Calculated properties

r²SCAN with semicore states run on amorphous In-Ga-O with In:Ga = 1:5, O atom (bonded to 2 In and 2 Ga at 1.90 to 2.27 Å), quenched structure 6, no defects (remark: such values missed their lab check; a learned potential made the glass) finished: NQCC C_Q for ¹⁷O = -3.77 MHz
HSE06 on r²SCAN geometries run on amorphous Ga-Zn-O with Ga:Zn = 2:1, O atom (bonded to 3 Ga and 1 Zn; 2.94 Å from the defect) at interstitial H (charge -1; as H on metal; nearest metals Ga at 1.5 Å, Zn at 2.4 Å, Ga at 2.5 Å, Ga at 2.9 Å and Ga at 3.3 Å) (remark: such values missed their lab check; a learned potential made the glass; usually not the lowest form at this charge; the sign means little, as η is near 1) finished: NQCC C_Q for ¹⁷O = -1.73 MHz
DFT-r2SCAN run on amorphous InGaZnO4, O atom (bonded to 2 In, 1 Ga and 1 Zn; 2.88 Å from the defect) at an O vacancy with one H 2.3 Å away (charge -1; as H on metal; the missing O was bonded to 3 In and 1 Ga; the metals nearest to the vacant site are In at 1.9 Å, In at 1.9 Å, Ga at 2.1 Å, In at 2.6 Å and Ga at 3.6 Å) (remark: such values missed their lab check; a learned potential made the glass; it may ionize in a larger cell; metals trap two of the electrons, and in HSE06 such forms are almost never as stable as charge +1) finished: NQCC C_Q for ¹⁷O = 3.31 MHz, asymmetry parameter of the nuclear quadrupole interaction = 0.84
LAK on r²SCAN geometries run on amorphous Ga-Zn-O with Ga:Zn = 1:1, O atom (bonded to 1 Ga and 3 Zn; 3.12 Å from the defect) at an O vacancy with one H 2.2 Å away (charge -1; as H on metal; the missing O was bonded to 1 Ga and 3 Zn; the metals nearest to the vacant site are Zn at 1.5 Å, Zn at 1.9 Å, Zn at 2.1 Å, Ga at 2.3 Å and Ga at 3.4 Å) (remark: such values missed their lab check; a learned potential made the glass; the structure isn't a minimum in HSE06; metals trap two of the electrons; the sign means little, as η is near 1) finished: NQCC C_Q for ¹⁷O = -1.99 MHz
HSE06 on r²SCAN geometries run on amorphous mixed oxide of indium, gallium and zinc in the atomic proportions 1:4:1, O atom (bonded to 1 In and 2 Ga; 3.55 Å from the defect) at an O vacancy (charge 0; the missing O was bonded to 1 In, 1 Ga and 1 Zn; nearest metals Ga at 1.5 Å, In at 1.8 Å, Zn at 2.5 Å, Ga at 3.3 Å and Ga at 3.5 Å) (remark: such values missed their lab check; a learned potential made the glass) finished: NQCC C_Q for ¹⁷O = 5.27 MHz
DFT-r2SCAN run on amorphous In-Ga-Zn oxide (In:Ga:Zn = 2:3:1), O atom (bonded to 2 In and 1 Ga; 2.66 Å from the defect) at interstitial H (charge -1; as a hydroxyl; nearest metals Zn at 2.4 Å, Ga at 2.6 Å, In at 2.7 Å, In at 2.8 Å and Ga at 3.0 Å) (remark: such values missed their lab check; a learned potential made the glass; it may ionize in a larger cell; metals trap two of the electrons, and in HSE06 such forms are almost never as stable as charge +1) finished: NQCC C_Q for ¹⁷O = 5.20 MHz, asymmetry parameter of the nuclear quadrupole interaction = 0.55
DFT-r2SCAN run on amorphous In-Ga-O with In:Ga = 1:2, O atom (bonded to 3 Ga; 3.17 Å from the defect) at an O vacancy (charge 0; the missing O was bonded to 3 Ga; nearest metals Ga at 1.5 Å, Ga at 1.6 Å, Ga at 2.6 Å, In at 3.1 Å and Ga at 3.4 Å) (remark: such values missed their lab check; a learned potential made the glass) finished: NQCC C_Q for ¹⁷O = 3.68 MHz, asymmetry parameter of the nuclear quadrupole interaction = 0.46
HSE06 on r²SCAN geometries run on amorphous In-Ga oxide (In:Ga = 2:1), O atom (bonded to 3 In and 1 Ga; 2.70 Å from the defect) at an O vacancy holding one H (charge +1; as H on metal; the missing O was bonded to 1 In and 2 Ga; nearest metals Ga at 1.8 Å, Ga at 2.0 Å, In at 2.6 Å, In at 3.3 Å and In at 3.3 Å) (remark: such values missed their lab check; a learned potential made the glass) finished: NQCC C_Q for ¹⁷O = -1.67 MHz
DFT-r2SCAN run on amorphous In-Zn-O with In:Zn = 5:1, O atom (bonded to 3 In; 3.87 Å from the defect) at an O vacancy (charge +2; the missing O was bonded to 3 In; nearest metals In at 2.1 Å, In at 2.1 Å, In at 2.7 Å, Zn at 3.0 Å and In at 3.8 Å) (remark: such values missed their lab check; a learned potential made the glass) finished: NQCC C_Q for ¹⁷O = 3.40 MHz, asymmetry parameter of the nuclear quadrupole interaction = 0.66
LAK on r²SCAN geometries run on amorphous Ga-Zn-O with Ga:Zn = 5:1, O atom (bonded to 3 Ga at 1.81 to 2.09 Å), quenched structure 6, no defects (remark: such values missed their lab check; a learned potential made the glass) finished: NQCC C_Q for ¹⁷O = 3.80 MHz
HSE06 on r²SCAN geometries run on amorphous In-Zn-O with In:Zn = 2:1, O atom (bonded to 3 In and 1 Zn; 3.77 Å from the defect) at an O vacancy (charge 0; the missing O was bonded to 3 In and 1 Zn; nearest metals In at 2.0 Å, In at 2.1 Å, In at 2.5 Å, Zn at 2.8 Å and In at 3.0 Å) (remark: such values missed their lab check; a learned potential made the glass; it may ionize in a larger cell) finished: NQCC C_Q for ¹⁷O = 2.26 MHz
DFT-r2SCAN run on amorphous In-Ga oxide (In:Ga = 1:1), O atom (bonded to 1 In and 2 Ga; 2.68 Å from the defect) at an O vacancy holding one H (charge -1; as H on metal; the missing O was bonded to 3 In and 1 Ga; nearest metals Ga at 1.5 Å, In at 2.4 Å, In at 2.4 Å, In at 2.5 Å and Ga at 3.6 Å) (remark: such values missed their lab check; a learned potential made the glass; it may ionize in a larger cell; metals trap two of the electrons, and in HSE06 such forms are almost never as stable as charge +1) finished: NQCC C_Q for ¹⁷O = 4.82 MHz, asymmetry parameter of the nuclear quadrupole interaction = 0.36
LAK on r²SCAN geometries run on amorphous Ga-Zn-O with Ga:Zn = 1:2, O atom (bonded to 1 Ga and 3 Zn; 3.75 Å from the defect) at interstitial H (charge -1; as a hydroxyl; nearest metals Zn at 2.4 Å, Zn at 2.4 Å, Zn at 2.7 Å, Zn at 2.9 Å and Ga at 3.3 Å) (remark: such values missed their lab check; a learned potential made the glass; metals trap two of the electrons, and in HSE06 such forms are almost never as stable as charge +1; includes a lasting rearrangement of the glass; the sign means little, as η is near 1) finished: NQCC C_Q for ¹⁷O = -2.48 MHz
r²SCAN with semicore states run on amorphous In-Zn-O with In:Zn = 1:2, O atom (bonded to 1 In and 3 Zn at 1.95 to 2.13 Å), quenched structure 6, no defects (remark: such values missed their lab check; a learned potential made the glass) finished: NQCC C_Q for ¹⁷O = -3.16 MHz